* GdPd3B in Pm-3m: r2SCAN meta-GGA E<sub>f</sub> -0.58 eV per atom
* Co<sub>3</sub>Si in No. 225, transition: Curie: r2SCAN linear response, Monte Carlo T<sub>C</sub> from linear-response J<sub>ij</sub> 1132 K
* CaMn<sub>3</sub>B<sub>8</sub>O<sub>16</sub> in No. 1, double counting: following, kelvin: 600: PBEsol+DMFT at 600 K proportion of states on the magnetic ions at the poorer edge of the DMFT band gap, defined as 0 if the gap is absent or set by a broad band 58 %, average long-lived magnetic moment of the Mn atoms from DMFT 4.9 Bohr magnetons
* Mn<sub>5</sub>FeC<sub>3</sub> in No. 4: r2SCAN meta-GGA calculated density 6.57 g/cm³, energy relative to the most stable decomposition products 37 meV/atom, E<sub>coh</sub> per atom 4.88 eV per atom, total density of states (TDOS) at E<sub>F</sub> 0.44 per eV per atom
* NaCr5Se8 in C2/m: r2SCAN meta-GGA E<sub>f</sub> -0.87 eV per atom
* stibnite Sb<sub>2</sub>S<sub>3</sub> in No. 62: r2SCAN+rVV10 E<sub>f</sub> -0.32 eV per atom [experiment: formation enthalpy -141.8 kJ/mol (298 K)]
* Ir<sub>3</sub>TeBr<sub>7</sub> in No. 156: r2SCAN meta-GGA calculated density 6.73 g/cm³, energy relative to the most stable decomposition products 18 meV/atom, E<sub>coh</sub> per atom 3.38 eV per atom
* CuMg<sub>2</sub>BSe<sub>4</sub> in No. 7: r2SCAN+rVV10 net magnetic moment μ 0.00 μ_B/atom
* BiCuW2O8 in P-1: r2SCAN meta-GGA E<sub>f</sub> -1.89 eV per atom
* Cs<sub>2</sub>LiFeF<sub>6</sub> in No. 58: r2SCAN+U volume 17.3 Å^3/atom
* ZnMn<sub>4</sub>S<sub>5</sub> in No. 82: r2SCAN+rVV10 site magnetic moment (max.) 4.10 Bohr magnetons, μ<sub>0M</sub> 0.00 T, ferromagnetic stabilization energy relative to the lowest competing magnetic order -170 meV per magnetic atom
* Rb<sub>2</sub>AuRhI<sub>6</sub> in No. 14: r2SCAN+rVV10 volume 35.5 Å^3/atom